DFT results

According to r2SCAN, an In atom (bonded to 6 O; 2.56 Å from the defect) at interstitial H (charge +1; as a hydroxyl; nearest metals Zn at 2.2 Å, In at 2.4 Å, In at 2.6 Å, Ga at 2.6 Å and In at 2.9 Å) in non-crystalline In–Ga–Zn oxide with [In]:[Ga]:[Zn] = 3:1:1 (remark: not checked against measurements; a learned potential made the glass; without the cell's charged background, about 0.2 eV higher per unit of positive charge; with the core hole its sign may differ) has an In 1s XPS binding energy shift (initial-state approximation) referenced to the mean of all In sites in the defect-free film of 0.12 eV and an In 1s BE shift (initial state only, same atom, defective minus pristine) of 0.41 eV.
According to r2SCAN, an In atom (bonded to 6 O; to 5 O without the defect; 3.97 Å from the defect) at an O vacancy (charge 0; the missing O was bonded to 2 In, 1 Ga and 1 Zn; nearest metals Ga at 2.2 Å, Zn at 2.2 Å, In at 2.3 Å, In at 2.6 Å and In at 3.0 Å) in non-crystalline In–Ga–Zn oxide with [In]:[Ga]:[Zn] = 2:1:1 (remark: not checked against measurements; a learned potential made the glass; includes a lasting rearrangement of the glass; with the core hole its sign may differ) has an In 1s XPS binding energy shift (initial-state approximation) referenced to the mean of all In sites in the defect-free film of 0.18 eV and an In 1s BE shift (initial state only, same atom, defective minus pristine) of 0.12 eV.
According to r2SCAN, an In atom (neighbours O at 2.10, 2.12, 2.17 and 2.32 Å; H at 1.77 Å; nearest metal In at 2.98 Å; 1.77 Å from the defect) at an O vacancy with one H 2.8 Å away (charge -1; as H on metal; the missing O was bonded to 3 In; the metals nearest to the vacant site are In at 1.4 Å, Zn at 2.0 Å, Zn at 2.4 Å, In at 2.5 Å and Zn at 3.2 Å) in amorphous oxide of In and Zn in the atomic ratio 2:1 (remark: not checked against measurements; a learned potential made the glass; the structure isn't a minimum in HSE06; it may ionize in a larger cell; metals trap two of the electrons, and in HSE06 such forms are almost never as stable as charge +1; without the cell's charged background, about 0.2 eV higher per unit of positive charge; with the core hole its sign may differ) has an In 1s XPS binding energy shift (initial-state approximation) referenced to the mean of all In sites in the defect-free film of 0.32 eV and an In 1s BE shift (initial state only, same atom, defective minus pristine) of 0.20 eV.
At the r2SCAN level, an In atom (neighbours O at 2.10, 2.19, 2.20 and 2.39 Å; H at 1.75 Å; nearest metal In at 3.41 Å; 1.75 Å from the defect) at an O vacancy with one H 2.8 Å away (charge -1; as H on metal; the missing O was bonded to 4 In; the metals nearest to the vacant site are In at 1.8 Å, In at 2.1 Å, In at 2.1 Å, In at 2.6 Å and In at 3.7 Å) in In₂O₃ in the amorphous state (remark: not checked against measurements; a learned potential made the glass; it may ionize in a larger cell; metals trap two of the electrons, and in HSE06 such forms are almost never as stable as charge +1; without the cell's charged background, about 0.2 eV higher per unit of positive charge; with the core hole its sign may differ) shows an In 1s XPS binding energy shift (initial-state approximation) referenced to the mean of all In sites in the defect-free film of 0.15 eV and an In 1s BE shift (initial state only, same atom, defective minus pristine) of -0.16 eV.
At the r2SCAN level, an In atom (bonded to 6 O; 3.65 Å from the defect) (the lower in shift of 2 such) at interstitial H (charge -1; as H on metal; nearest metals Ga at 1.6 Å, Ga at 2.9 Å, In at 3.0 Å, Zn at 3.5 Å and Ga at 3.5 Å) in amorphous In-Ga-Zn oxide (In:Ga:Zn = 3:2:1) (remark: not checked against measurements; a learned potential made the glass; usually not the lowest form at this charge; without the cell's charged background, about 0.2 eV higher per unit of positive charge; with the core hole its sign may differ) shows an In 1s XPS binding energy shift (initial-state approximation) referenced to the mean of all In sites in the defect-free film of -0.35 eV and an In 1s BE shift (initial state only, same atom, defective minus pristine) of -0.14 eV.
According to r2SCAN, an In atom (neighbours O at 2.10, 2.17, 2.20 and 2.23 Å; H at 1.75 Å; nearest metal In at 3.02 Å; 1.75 Å from the defect) at an O vacancy holding one H (charge -1; as H on metal; the missing O was bonded to 4 In; nearest metals In at 1.9 Å, In at 2.0 Å, In at 2.3 Å, In at 2.9 Å and Zn at 3.7 Å) in amorphous oxide of In and Zn in the atomic ratio 5:1 (remark: not checked against measurements; a learned potential made the glass; it may ionize in a larger cell; metals trap two of the electrons, and in HSE06 such forms are almost never as stable as charge +1; without the cell's charged background, about 0.2 eV higher per unit of positive charge; with the core hole its sign may differ) has an In 1s XPS binding energy shift (initial-state approximation) referenced to the mean of all In sites in the defect-free film of 0.01 eV and an In 1s BE shift (initial state only, same atom, defective minus pristine) of 0.18 eV.
At the r2SCAN level, an In atom (bonded to 5 O and 1 H; to 5 O without the defect; 2.19 Å from the defect) at an O vacancy with one H 2.3 Å away (charge -1; as H on metal; the missing O was bonded to 3 In; the metals nearest to the vacant site are In at 1.3 Å, In at 2.0 Å, In at 2.5 Å, In at 3.7 Å and In at 3.8 Å) in amorphous oxide of In and Ga in the atomic ratio 3:1 (remark: not checked against measurements; a learned potential made the glass; the structure isn't a minimum in HSE06; it may ionize in a larger cell; metals trap two of the electrons, and in HSE06 such forms are almost never as stable as charge +1; without the cell's charged background, about 0.2 eV higher per unit of positive charge; with the core hole its sign may differ) shows an In 1s XPS binding energy shift (initial-state approximation) referenced to the mean of all In sites in the defect-free film of -0.10 eV and an In 1s BE shift (initial state only, same atom, defective minus pristine) of -0.08 eV.
According to r2SCAN, an In atom (bonded to 6 O; 3.99 Å from the defect) at interstitial H (charge -1; as H on metal; nearest metals Zn at 1.6 Å, Zn at 1.7 Å, Zn at 2.7 Å, In at 2.9 Å and Zn at 3.2 Å) in amorphous oxide of In and Zn in the atomic ratio 1:3 (remark: not checked against measurements; a learned potential made the glass; usually not the lowest form at this charge; includes a lasting rearrangement of the glass; without the cell's charged background, about 0.2 eV higher per unit of positive charge; with the core hole its sign may differ) has an In 1s XPS binding energy shift (initial-state approximation) referenced to the mean of all In sites in the defect-free film of -0.36 eV and an In 1s BE shift (initial state only, same atom, defective minus pristine) of -0.07 eV.
At the r2SCAN level, an In atom (bonded to 5 O; to 6 O without the defect; 2.75 Å from the defect) at an O vacancy holding two H (charge +2; as one H on metal and a hydroxyl; the missing O was bonded to 2 In and 2 Zn; nearest metals In at 2.1 Å, Zn at 2.1 Å, Zn at 2.4 Å, In at 2.8 Å and Zn at 3.0 Å) in amorphous oxide of In and Zn in the atomic ratio 1:2 (remark: not checked against measurements; a learned potential made the glass; without the cell's charged background, about 0.2 eV higher per unit of positive charge; with the core hole its sign may differ) shows an In 1s XPS binding energy shift (initial-state approximation) referenced to the mean of all In sites in the defect-free film of 0.16 eV and an In 1s BE shift (initial state only, same atom, defective minus pristine) of 0.48 eV.
According to r2SCAN, an In atom (bonded to 5 O and 1 H; to 6 O without the defect; 2.31 Å from the defect) at an O vacancy holding one H (charge +1; as H on metal; the missing O was bonded to 4 In; nearest metals In at 2.1 Å, In at 2.1 Å, In at 2.4 Å, In at 2.5 Å and Ga at 3.4 Å) in amorphous oxide of In and Ga in the atomic ratio 2:1 (remark: not checked against measurements; a learned potential made the glass; without the cell's charged background, about 0.2 eV higher per unit of positive charge; with the core hole its sign may differ) has an In 1s XPS binding energy shift (initial-state approximation) referenced to the mean of all In sites in the defect-free film of 0.20 eV and an In 1s BE shift (initial state only, same atom, defective minus pristine) of 0.56 eV.
According to r2SCAN, an In atom (bonded to 6 O; 3.89 Å from the defect) at an O vacancy holding one H (charge -1; as H on metal; the missing O was bonded to 4 In; nearest metals In at 1.6 Å, In at 2.0 Å, In at 2.3 Å, In at 2.7 Å and In at 3.8 Å) in non-crystalline In–Ga–Zn oxide with [In]:[Ga]:[Zn] = 4:1:1 (remark: not checked against measurements; a learned potential made the glass; it may ionize in a larger cell; metals trap two of the electrons, and in HSE06 such forms are almost never as stable as charge +1; without the cell's charged background, about 0.2 eV higher per unit of positive charge; with the core hole its sign may differ) has an In 1s XPS binding energy shift (initial-state approximation) referenced to the mean of all In sites in the defect-free film of 0.51 eV and an In 1s BE shift (initial state only, same atom, defective minus pristine) of -0.05 eV.
At the r2SCAN level, an In atom (bonded to 6 O; 3.86 Å from the defect) at an O vacancy holding one H (charge -1; as H on metal; the missing O was bonded to 1 In and 2 Zn; nearest metals Zn at 1.8 Å, Zn at 2.0 Å, In at 2.1 Å, In at 3.3 Å and Ga at 3.4 Å) in amorphous In-Ga-Zn oxide (In:Ga:Zn = 3:1:2) (remark: not checked against measurements; a learned potential made the glass; it may ionize in a larger cell; metals trap two of the electrons, and in HSE06 such forms are almost never as stable as charge +1; without the cell's charged background, about 0.2 eV higher per unit of positive charge; with the core hole its sign may differ) shows an In 1s XPS binding energy shift (initial-state approximation) referenced to the mean of all In sites in the defect-free film of 0.20 eV and an In 1s BE shift (initial state only, same atom, defective minus pristine) of -0.03 eV.
At the r2SCAN level, an In atom (bonded to 5 O; 3.16 Å from the defect) at interstitial H (charge +1; as a hydroxyl; nearest metals Zn at 2.5 Å, Zn at 2.5 Å, Ga at 2.5 Å, In at 2.7 Å and In at 3.2 Å) in amorphous In-Ga-Zn oxide (In:Ga:Zn = 2:1:2) (remark: not checked against measurements; a learned potential made the glass; without the cell's charged background, about 0.2 eV higher per unit of positive charge; with the core hole its sign may differ) shows an In 1s XPS binding energy shift (initial-state approximation) referenced to the mean of all In sites in the defect-free film of 0.57 eV and an In 1s BE shift (initial state only, same atom, defective minus pristine) of 0.10 eV.
According to r2SCAN, an In atom (with a share of the trapped electrons; neighbours O at 2.15, 2.17, 2.18 and 2.23 Å; nearest metal In at 2.96 Å; 3.28 Å from the defect) at interstitial H (charge -1; as a hydroxyl; nearest metals Ga at 2.4 Å, In at 2.5 Å, In at 2.6 Å, Ga at 3.1 Å and In at 3.2 Å) in amorphous In-Ga oxide (In:Ga = 1:1) (remark: not checked against measurements; a learned potential made the glass; metals trap two of the electrons, and in HSE06 such forms are almost never as stable as charge +1; includes a lasting rearrangement of the glass; without the cell's charged background, about 0.2 eV higher per unit of positive charge; with the core hole its sign may differ) has an In 1s XPS binding energy shift (initial-state approximation) referenced to the mean of all In sites in the defect-free film of 0.61 eV and an In 1s BE shift (initial state only, same atom, defective minus pristine) of 0.34 eV.
At the r2SCAN level, an In atom (with a share of the trapped electrons; neighbours O at 2.10, 2.21, 2.22 and 2.64 Å; nearest metal Zn at 2.60 Å; 1.75 Å from the defect) at an O vacancy with one H 3.1 Å away (charge -1; as H on metal; the missing O was bonded to 2 Ga and 1 Zn; the metals nearest to the vacant site are In at 1.8 Å, Zn at 2.1 Å, Ga at 2.7 Å, In at 3.0 Å and Ga at 3.1 Å) in amorphous In-Ga-Zn oxide (In:Ga:Zn = 1:1:2) (remark: not checked against measurements; a learned potential made the glass; it may ionize in a larger cell; metals trap two of the electrons, and in HSE06 such forms are almost never as stable as charge +1; without the cell's charged background, about 0.2 eV higher per unit of positive charge; with the core hole its sign may differ) shows an In 1s XPS binding energy shift (initial-state approximation) referenced to the mean of all In sites in the defect-free film of 0.02 eV and an In 1s BE shift (initial state only, same atom, defective minus pristine) of -0.23 eV.
According to r2SCAN, an In atom (bonded to 5 O; to 6 O without the defect; 2.41 Å from the defect) at an O vacancy with one H 4.3 Å away (charge +1; as H on metal; the missing O was bonded to 2 In and 1 Ga; the metals nearest to the vacant site are Ga at 1.9 Å, In at 2.4 Å, In at 2.9 Å, Zn at 3.3 Å and Zn at 4.0 Å) in amorphous InGaZnO4 of low density (4.75 g/cm³) (remark: not checked against measurements; a learned potential made the glass; without the cell's charged background, about 0.2 eV higher per unit of positive charge; with the core hole its sign may differ) has an In 1s XPS binding energy shift (initial-state approximation) referenced to the mean of all In sites in the defect-free film of 0.47 eV and an In 1s BE shift (initial state only, same atom, defective minus pristine) of 0.08 eV.
At the r2SCAN level, an In atom (bonded to 5 O; 2.99 Å from the defect) at an O vacancy (charge 0; the missing O was bonded to 1 In and 2 Zn; nearest metals Zn at 1.6 Å, Zn at 1.7 Å, In at 1.8 Å, Zn at 2.8 Å and In at 3.0 Å) in non-crystalline In–Ga–Zn oxide with [In]:[Ga]:[Zn] = 1:1:4 (remark: not checked against measurements; a learned potential made the glass; with the core hole its sign may differ) shows an In 1s XPS binding energy shift (initial-state approximation) referenced to the mean of all In sites in the defect-free film of -0.21 eV and an In 1s BE shift (initial state only, same atom, defective minus pristine) of -0.41 eV.
At the r2SCAN level, an In atom (with a share of the trapped electrons; neighbours O at 2.13, 2.24, 2.27 and 2.44 Å; nearest metal In at 2.94 Å; 1.9 Å from the defect) at an O vacancy holding one H (charge -1; as H on metal; the missing O was bonded to 2 In and 1 Ga; nearest metals In at 1.9 Å, In at 1.9 Å, Ga at 1.9 Å, In at 3.3 Å and Ga at 3.5 Å) in amorphous oxide of In and Ga in the atomic ratio 1:2 (remark: not checked against measurements; a learned potential made the glass; metals trap two of the electrons, and in HSE06 such forms are almost never as stable as charge +1; without the cell's charged background, about 0.2 eV higher per unit of positive charge; with the core hole its sign may differ) shows an In 1s XPS binding energy shift (initial-state approximation) referenced to the mean of all In sites in the defect-free film of 0.26 eV and an In 1s BE shift (initial state only, same atom, defective minus pristine) of 0.25 eV.
At the r2SCAN level, an In atom (bonded to 5 O; 3.17 Å from the defect) at an O vacancy holding two H (charge 0; as two H on metals; the missing O was bonded to 1 In, 1 Ga and 2 Zn; nearest metals Ga at 1.6 Å, Zn at 1.9 Å, In at 2.5 Å, Zn at 2.7 Å and Zn at 3.4 Å) in non-crystalline In–Ga–Zn oxide with [In]:[Ga]:[Zn] = 4:2:3 (remark: not checked against measurements; a learned potential made the glass; with the core hole its sign may differ) shows an In 1s XPS binding energy shift (initial-state approximation) referenced to the mean of all In sites in the defect-free film of -0.11 eV and an In 1s BE shift (initial state only, same atom, defective minus pristine) of -0.29 eV.
According to r2SCAN, an In atom (bonded to 5 O; to 6 O without the defect; 3.90 Å from the defect) at an O vacancy holding one H (charge -1; as H on metal; the missing O was bonded to 1 In, 2 Ga and 1 Zn; nearest metals Ga at 1.7 Å, Zn at 2.1 Å, In at 2.3 Å, Ga at 2.6 Å and Ga at 3.4 Å) in amorphous In-Ga-Zn oxide (In:Ga:Zn = 1:4:1) (remark: not checked against measurements; a learned potential made the glass; metals trap two of the electrons, and in HSE06 such forms are almost never as stable as charge +1; includes a lasting rearrangement of the glass; without the cell's charged background, about 0.2 eV higher per unit of positive charge; with the core hole its sign may differ) has an In 1s XPS binding energy shift (initial-state approximation) referenced to the mean of all In sites in the defect-free film of 0.15 eV and an In 1s BE shift (initial state only, same atom, defective minus pristine) of 0.08 eV.
At the r2SCAN level, an In atom (bonded to 6 O; 3.96 Å from the defect) at interstitial H (charge +1; as a hydroxyl; nearest metals Ga at 2.5 Å, Zn at 2.5 Å, Zn at 2.6 Å, In at 2.8 Å and Ga at 3.0 Å) in amorphous In-Ga-Zn oxide (In:Ga:Zn = 1:2:1) (remark: not checked against measurements; a learned potential made the glass; without the cell's charged background, about 0.2 eV higher per unit of positive charge; with the core hole its sign may differ) shows an In 1s XPS binding energy shift (initial-state approximation) referenced to the mean of all In sites in the defect-free film of 0.11 eV and an In 1s BE shift (initial state only, same atom, defective minus pristine) of 0.03 eV.